According to DFT-PBE, BLaRu (space group P4/nmm, tetragonal) has a magnetic moment of 0.00 μ_B/atom.

According to DFT (r2SCAN), CoFe$_{8}$Ga (space group P4/m, tetragonal) has a magnetic moment of 2.27 μ_B/atom.

According to DFT (r2SCAN), SrCaCo2O5 (space group Pmc21) has a magnetic moment of 0.11 μ_B/atom.

According to r2SCAN0, RbCl (space group Pm-3m) has a magnetic moment of 0.00 μ_B/atom.

According to DFT-PBE, Mn$_{3}$O$_{6}$W (space group R3, rhombohedral) has a magnetic moment of 0.00 μ_B/atom.

According to DFT (r2SCAN), FeMo(SO4)3 (space group P21/c) (remark: the magnetic order is undecided) has a magnetic moment of 0.12 μ_B/atom.

According to r2SCAN+rVV10, CuAuIn2Te4 (space group P-42m) has a magnetic moment of 0.00 μ_B/atom.

At the DFT-PBE level, B1 lead sulfide shows a magnetic moment of 0.00 μ_B/atom.

At the DFT (r2SCAN) level, AsPd$_{5}$Tl (space group P4/mmm, tetragonal) shows a magnetic moment of 0.00 μ_B/atom.

According to DFT-PBE, InCl (indium(I) chloride) (space group Fm$\bar{3}$m, cubic) has a magnetic moment of 0.00 μ_B/atom.

At the r2SCAN+rVV10 level, Rb$_{2}$Te (rubidium telluride) (space group I4$_{1}$/amd, tetragonal) shows a magnetic moment of 0.00 μ_B/atom.

According to DFT (r2SCAN), BiPd$_{3}$ (space group I$\bar{4}$, tetragonal) has a magnetic moment of 0.00 μ_B/atom.

According to hybrid DFT (HSE06), LiScO$_{2}$ (lithium scandate) (space group I4$_{1}$/amd, tetragonal) has a magnetic moment of 0.00 μ_B/atom.

At the DFT (r2SCAN) level, Ac3HfAs5 (space group P63/m) shows a magnetic moment of 0.00 μ_B/atom.

At the DFT (r2SCAN) level, Co8H (space group P-3m1) shows a magnetic moment of 1.55 μ_B/atom.

According to DFT (r2SCAN), Ge$_{2}$Mn$_{2}$Nd (space group I4/mmm, tetragonal) (remark: 4f moments left out) has a magnetic moment of 0.00 μ_B/atom. Measurements on it find a saturation moment per atom of 1.2 μB (ThCr2Si2 type, powder, 4.2 K, at 20 kOe, Faraday method).

At the DFT-PBE level, Fe3ScO6 (space group R3) shows a magnetic moment of 0.50 μ_B/atom.

At the DFT (r2SCAN) level, CaN2 (space group I4/mmm) shows a magnetic moment of 0.00 μ_B/atom.

According to DFT (r2SCAN), Ca$_{3}$CoMn$_{2}$Si$_{3}$ (space group C2/m, monoclinic) has a magnetic moment of 0.00 μ_B/atom.

At the DFT (r2SCAN) level, O$_{3}$PtTl (space group Fd$\bar{3}$m, cubic) shows a magnetic moment of 0.00 μ_B/atom.

At the DFT (r2SCAN) level, CaCoPt$_{2}$Si$_{2}$ (space group Cmmm, orthorhombic) shows a magnetic moment of 0.00 μ_B/atom.

At the DFT-PBE level, CFe$_{2}$SiU (space group Cmcm, orthorhombic) shows a magnetic moment of 0.00 μ_B/atom.

At the DFT (r2SCAN) level, Be5CN2 (space group P63mc) shows a magnetic moment of 0.00 μ_B/atom.

At the DFT (r2SCAN) level, BaSiO$_{3}$ (barium metasilicate) (space group R$\bar{3}$m, rhombohedral) shows a magnetic moment of 0.00 μ_B/atom.

At the DFT (r2SCAN) level, Zr3Be5Zn (space group R32) shows a magnetic moment of 0.00 μ_B/atom.

According to PBE+U, KNiO$_{4}$Ru (space group P$\bar{1}$, triclinic) has a magnetic moment of 0.00 μ_B/atom.

At the DFT-PBEsol level, AuRb$_{2}$S$_{2}$Tl (space group C2/c, monoclinic) shows a magnetic moment of 0.00 μ_B/atom.

According to DFT-PBE, Al$_{2}$O$_{4}$V (space group Imma, orthorhombic) has a magnetic moment of 0.43 μ_B/atom.

At the DFT-PBE level, NbSnTiV (space group Pmmm, orthorhombic) shows a magnetic moment of 0.00 μ_B/atom.

According to DFT (r2SCAN), Pd$_{3}$S (space group Cmcm, orthorhombic) has a magnetic moment of 0.00 μ_B/atom.

At the r2SCAN+rVV10 level, rhombohedral Sb2Te3 (space group R-3m) shows a magnetic moment of 0.00 μ_B/atom.

At the r2SCAN+rVV10 level, CuRbSb$_{2}$Te$_{4}$ (space group P2$_{1}$/m, monoclinic) shows a magnetic moment of 0.00 μ_B/atom.